| formula | symmetry | system | method | remark | formation energy [eV] |
|---|---|---|---|---|---|
| In<sub>3</sub>Ga<sub>2</sub>N<sub>5</sub> | Imm2, #44 | neutral nitrogen monovacancy (V<sub>N</sub>) (site 1 of 3), vs. pure elements, 30 atoms/cell | HSE06 hybrid DFT | doubtful: it includes the strain energy of another functional's geometry | 2.4 |
| Ta<sub>2</sub>VW<sub>3</sub> | P4/mmm, #123 | neutral interstitial oxygen (O<sub>i</sub>), vs. pure elements, 24 atoms/cell | MS-B86bl | doubtful: it includes the strain energy of another functional's geometry | 0.0 |
| Ru7IrSi8 | Fmmm | neutral Ir-on-Si antisite (next to 1 Ir, 7 Ru and 6 Si), 32-atom cell, from the pure elements | HSE06 hybrid DFT | doubtful: it includes the strain energy of another functional's geometry | 3.0 |
| ZrCo<sub>3</sub>Ni<sub>3</sub>Ge<sub>6</sub> | P31m, #157 | neutral nickel monovacancy (V<sub>Ni</sub>), vs. pure elements, 39 atoms/cell | HSE06 hybrid DFT | doubtful: it includes the strain energy of another functional's geometry | 1.0 |
| BaPdCuSb<sub>2</sub> | P4/nmm, #129 | neutral copper-on-antimony antisite defect (Cu<sub>Sb</sub>) (5-fold site), vs. pure elements, 30 atoms/cell | N12 | doubtful: it includes the strain energy of another functional's geometry | 2.3 |
| Nb<sub>3</sub>MoCo<sub>8</sub> | P3m1, #156 | neutral interstitial nitrogen (N<sub>i</sub>), vs. pure elements, 36 atoms/cell | r²SCAN+rVV10 | doubtful: it includes the strain energy of another functional's geometry | -0.3 |
| CaPtPdGa<sub>2</sub> | I-4m2, #119 | neutral palladium monovacancy (V<sub>Pd</sub>), vs. pure elements, 25 atoms/cell | r2SCAN meta-GGA | - | 1.3 |
| CrIr<sub>2</sub>Rh | I-4m2, #119 | neutral iridium monovacancy (V<sub>Ir</sub>) (site 1 of 2), vs. pure elements, 32 atoms/cell | DFT-LDA | - | 2.5 |
| HfZr3Se6Te2 | P3m1 | neutral Te interstitial, 36-atom cell, from the pure elements | HSE06+D3(BJ) | doubtful: it includes the strain energy of another functional's geometry | 2.0 |
| Nb<sub>5</sub>Si<sub>4</sub> | P6<sub>3</sub>/mcm, #193 | neutral niobium monovacancy (V<sub>Nb</sub>) (7-fold site), 36-atom host supercell, Nb-rich regime | r²SCAN+SOC | doubtful: it includes the strain energy of another functional's geometry | 1.9 |
| NbIrCu<sub>4</sub> | F-43m, #216 | neutral copper-on-iridium antisite defect (Cu<sub>Ir</sub>), vs. pure elements, 24 atoms/cell | HSE06 hybrid DFT | doubtful: it includes the strain energy of another functional's geometry | 1.9 |
| In4Ga3Te6Se | P-1 | neutral In interstitial, 28-atom cell, from the pure elements | DFT (PBEsol) | - | 1.3 |
| Mg<sub>12</sub>AuIn<sub>3</sub> | P4/mmm, #123 | neutral magnesium monovacancy (V<sub>Mg</sub>) (site 2 of 5), vs. pure elements, 32 atoms/cell | r2SCAN meta-GGA | - | 0.7 |
| Ga<sub>2</sub>Al<sub>3</sub>As<sub>3</sub>Sb<sub>2</sub> | Imm2, #44 | neutral aluminum-on-gallium antisite defect (Al<sub>Ga</sub>) (next to 4 As), vs. pure elements, 30 atoms/cell | r2SCAN meta-GGA | - | -0.3 |
| NiAu<sub>4</sub>Ag | P4/mmm, #123 | neutral gold monovacancy (V<sub>Au</sub>) (next to 4 Ag and 8 Au), vs. pure elements, 24 atoms/cell | r2SCAN meta-GGA | - | 0.7 |
| MnRh<sub>2</sub>TeO<sub>8</sub> | P2/m, #10 | neutral oxygen monovacancy (V<sub>O</sub>) (next to 2 Rh and 1 Te), vs. pure elements, 24 atoms/cell | HSE06 hybrid DFT | doubtful: it includes the strain energy of another functional's geometry | 2.6 |
| ZrMo<sub>2</sub>N<sub>3</sub> | P6<sub>3</sub>/mcm, #193 | neutral molybdenum-on-zirconium antisite defect (Mo<sub>Zr</sub>), vs. pure elements, 36 atoms/cell | WC | doubtful: it includes the strain energy of another functional's geometry | 1.9 |
| Cs<sub>2</sub>MgCdP<sub>2</sub> | P-4m2, #115 | neutral interstitial fluorine (F<sub>i</sub>), vs. pure elements, 24 atoms/cell | r2SCAN meta-GGA | - | -3.6 |
| CaMg2AsSb | P3m1 | neutral Sb vacancy, 45-atom cell, from the pure elements | PET-MAD-S 1.6 (machine-learned potential) | - | 2.9 |
| CaPtN | P42/mmc | neutral N interstitial, 24-atom cell, from the pure elements | DFT-LDA | doubtful: it includes the strain energy of another functional's geometry | 1.0 |
| RaCdSbF | P4/nmm, #129 | neutral cadmium monovacancy (V<sub>Cd</sub>), vs. pure elements, 32 atoms/cell | DFT (PBEsol) | doubtful | 1.1 |
| Hf<sub>4</sub>AlGe<sub>7</sub> | C2, #5 | neutral hafnium monovacancy (V<sub>Hf</sub>) (next to 2 Al and 8 Ge), vs. pure elements, 48 atoms/cell | r2SCAN meta-GGA | - | 2.7 |
| TiSn<sub>2</sub>PtSe<sub>8</sub> | P1, #1 | neutral selenium monovacancy (V<sub>Se</sub>) (site 3 of 8), vs. pure elements, 24 atoms/cell | r²SCAN+rVV10 | - | 1.5 |
| WCr<sub>7</sub> | R-3m, #166 | neutral interstitial hydrogen (H<sub>i</sub>), 32-atom host supercell, Cr-rich regime | r2SCAN meta-GGA | doubtful: the cells may be in different spin or electronic states, so their differences needn't come from the stated change | -4.0 |
| Ba2Pd3AgSb4 | P-4m2 | neutral H interstitial, 30-atom cell, from the pure elements | optB88-vdW | doubtful: it includes the strain energy of another functional's geometry | 0.4 |
| In<sub>3</sub>P<sub>2</sub>Sb | P3m1, #156 | neutral phosphorus self-interstitial (P<sub>i</sub>), vs. pure elements, 48 atoms/cell | PET-OMat-S (machine-learned potential) | - | 2.0 |
| SrCaPd<sub>4</sub>In<sub>2</sub> | P-6m2, #187 | neutral calcium-on-strontium antisite defect (Ca<sub>Sr</sub>), vs. pure elements, 32 atoms/cell | r2SCAN meta-GGA | - | 0.0 |
| Cd<sub>2</sub>STe | Pmn2<sub>1</sub>, #31 | neutral cadmium monovacancy (V<sub>Cd</sub>) (next to 3 S and 1 Te), vs. pure elements, 32 atoms/cell | optB88-vdW | doubtful: it includes the strain energy of another functional's geometry | 2.8 |
| Ta3VCr7Al | P3m1 | neutral Ta vacancy (next to 1 Al, 12 Cr and 3 Ta), 36-atom cell, from the pure elements | r2SCAN meta-GGA | - | 5.4 |
| BaMgAl2Si | Imm2 | neutral Ba vacancy, 25-atom cell, from the pure elements | HSE06 hybrid DFT | doubtful: it includes the strain energy of another functional's geometry | 2.9 |
| LaN<sub>2</sub> | I4/mmm, #139 | neutral nitrogen monovacancy (V<sub>N</sub>), 24-atom host supercell, La-rich regime | LAK | doubtful: it includes the strain energy of another functional's geometry | -2.1 |
| Au<sub>2</sub>BrI | Cmme, #67 | neutral iodine-on-bromine antisite defect (I<sub>Br</sub>), vs. pure elements, 32 atoms/cell | r²SCAN+D3(BJ)+SOC | doubtful: it includes the strain energy of another functional's geometry | 0.1 |